* Mn5Si3-type Y₅Si₃: r²SCAN+rVV10 mean atomic volume 24.6 Å³ per atom
* OsTi₃Zr₂ in No. 166: r²SCAN mean atomic volume 18.3 Å³ per atom